With PBE, we obtain for a (110)-oriented chalcopyrite silver thiogallate surface (d_slab = 8.2 Å) an E_vac − E_VBM of 6.0 eV. With PBEsol, we obtain for a (11-20)-oriented 2H-silicon carbide surface (6.2 Å thick hydrogen-passivated film) an E_vac − E_VBM of 5.3 eV.